DFT results

## tetragonal Ga2IrVZr4 [I4/mmm]
DFT-HSE06 results
remark: doubtful: it includes the strain energy of another functional's geometry
E_mix (ref. Zr5IrGa2 and V5IrGa2, both I4/mmm): -100.5 meV per atom